Computed values

MoSTe, 2D sheet by PBEsol+D3(BJ) (remark: doubtful) → ionization potential 5.99 eV
Sb2STe2, 2D sheet, +1.5% biaxial strain in its plane by HSE06@PBE (remark: doubtful) → ionization potential 5.93 eV
GST-124, 2D sheet by revPBE (remark: doubtful) → ionization potential 5.10 eV
Al2SeS, 2D sheet, -1% biaxial strain in its plane by HSE06@PBE (remark: doubtful) → ionization potential 6.53 eV
HfZrSn2Se8, sheet by WC → ionization potential 5.98 eV
WSeTe, 2D sheet by DFT (PBEsol) → ionization potential 4.87 eV
InSbSeTe2, 2D sheet by PBE+D3(BJ) (remark: doubtful) → ionization potential 4.84 eV
GeBiGaSe4, sheet, on the lattice of GeBiSbSe4 by HSE06@PBE → ionization potential 5.90 eV
MnF2, sheet by hybrid DFT (HSE06) → ionization potential 7.82 eV
germanium disulphide, 2D sheet by PBE+SOC → ionization potential 5.68 eV
CoBr2, sheet, +2.4% uniaxial strain along a shortest lattice vector by revPBE → ionization potential 5.72 eV
gallium monoselenide, 2D sheet by HSE06@PBE → ionization potential 6.28 eV